Calculated properties

compound, symmetry, system, functional, result
Na2Si2S5, Cmcm, -, HSE06 hybrid DFT, calculated smallest valence-to-conduction band separation at the same k-point 4.53 eV
tetragonal Fe2Co3, I4/mmm, (001) surface plane, r2SCAN meta-GGA, work function 4.00 eV